Calculated properties

Tl on BAs(001)
functional: DFT-r2SCAN
specific interface energy γi: 0.61 J m⁻²